First-principles data

Crystal & Symmetry & Case & Theory & Remark & Result \\
\hline
Nb$_2$Ba$_4$O$_9$ & P6$_3$/m & substitutional Ti impurity at the Nb site, 1 out of 4 & DFT (PBEsol) & - & total spin moment m$_s$ of the cell 1 Bohr magnetons; largest local magnetic moment (spin contribution) 0.160 Bohr magnetons \\
Ga$_4$GeS$_8$ & C2/m & - & DFT (r2SCAN) & - & computed largest E$_g$ near the Fermi energy 0.971 eV; computed HOMO-LUMO gap 0.971 eV \\
NbTaNa$_2$S$_6$ & R3 & - & DFT-LDA & - & hole effective mass (harmonic mean over directions) 0.846 m_0 \\
ZnMn(110) surface & Pm$\bar{3}$m & t$_{film}$ = 4.2 Å & DFT (PBE) & doubtful: it includes the strain energy of another functional's geometry & surface energy γ 1.4 J m⁻² \\